DFT results

## bare Ru(0001), reaction Ru(tmm)(CO)3 → Ru(tmm)(CO)2* + CO* (Ru(tmm)(CO)3 = tricarbonyl(trimethylenemethane)ruthenium) at a full inhibitor layer of butanal (bound by butanal → C4H7O* + ½ H2; 3.8 per nm²), less one molecule per cell,, 1.57 nm² cell
r²SCAN+rVV10 results
remark: the inhibitors move aside, over an unknown barrier
Bader charge of the reacting C atom at the transition state: 0.43 e

## Y,F-codoped polar orthorhombic HfO2 (Pca2₁) with Y on 12.5% of cation sites and F on 6.25% of anion sites, zero stress, one Hf28Y4O60F4 special quasirandom structure (SQS)
r²SCAN+rVV10 results
volume per cation site: 33.96 Å^3
mean anion polar displacement (fluorite reference): 0.281 Å

## monoclinic HfO2 (space group P21/c), Ba_Hf–N_O, charge +3, at a 3-fold site of O, C1 symmetry, atom: the defect's N, with 2 O, 2 Hf and 1 Ba as neighbours
r2SCAN meta-GGA results
maximum eigenvalue of the atom's 3×3 on-site Hessian block (all other atoms frozen): 62.6 eV/Å²
middle eigenvalue of the on-site force-constant matrix with all other atoms held fixed: 45.0 eV/Å²
on-site IFC (softest axis, other atoms fixed): 9.84 eV/Å²

## amorphous In-Ga oxide (In:Ga = 3:1), In atom (bonded to 6 O; 3.22 Å from the defect) at interstitial H (charge -1; as a hydroxyl; nearest metals In at 2.5 Å, In at 2.5 Å, In at 2.8 Å, In at 3.0 Å and In at 3.1 Å)
r2SCAN meta-GGA results
remark: such values missed their lab check, which had only other elements; a learned potential made the glass; it may ionize in a larger cell; metals trap two of the electrons, and in HSE06 such forms are almost never as stable as charge +1; includes a lasting rearrangement of the glass
¹¹⁵In NQCC (C_Q): 271 MHz
EFG asymmetry parameter η: 0.61